PdS (space group P42/mmc), on the lattice of PtS; HSE; calculated band gap: 1.03 eV [experiment: PdS (P42/m): band gap = 1.6 eV (approximate, n-type)]